Computed values

We ran r2SCAN+U+rVV10 on monoclinic Mn2PbI8 (C2/m, #12) and found that its energy of formation is -0.54 eV/atom.

We ran r²SCAN on rhombohedral Al3ZnSc2 (R-3m, #166) and found that its energy of formation is -0.51 eV/atom.

We ran r²SCAN on TiFeCuGa (F-43m) and found that its energy of formation is -0.23 eV/atom.

We ran r²SCAN on monoclinic ZnCo4Mn (C2/m, #12) and found that its energy of formation is -0.06 eV/atom.

When MgTaRu2 (P4/mmm) is calculated with r²SCAN, the energy of formation is -0.40 eV/atom.

We ran r²SCAN on monoclinic PtZnF5 (C2/c, #15) and found that its energy of formation is -1.82 eV/atom.

When Au7Sb3 (Immm) is calculated with r²SCAN, the energy of formation is 0.03 eV/atom.

When rhombohedral InCs2SbI6 (R-3, #148) is calculated with r2SCAN+rVV10, the energy of formation is -0.99 eV/atom.

We ran r²SCAN on tetragonal AlPt2Zr2Sb (I-42d, #122) and found that its energy of formation is -1.17 eV/atom.

When tetragonal Zn3AuCa2Ge4 (P-4m2, #115) is calculated with r²SCAN, the energy of formation is -0.39 eV/atom.

When triclinic Cs2V2O9P2 (P-1, #2) is calculated with r2SCAN+U, the energy of formation is -2.50 eV/atom.

When orthorhombic Pt5RhNi2 (Pbam, #55) is calculated with r²SCAN, the energy of formation is -0.08 eV/atom.

We ran r2SCAN+U+rVV10 on CsAgCrCl6 (C2) and found that its energy of formation is -1.29 eV/atom.

When ZrCrB4 (Pbam) is calculated with r²SCAN, the energy of formation is -0.72 eV/atom.

We ran r²SCAN on rhombohedral CuPd4LaSb2 (R-3m, #166) and found that its energy of formation is -0.61 eV/atom.

When monoclinic LiB2N2H11 (P2_1/c, #14) is calculated with r2SCAN+rVV10, the energy of formation is -0.38 eV/atom.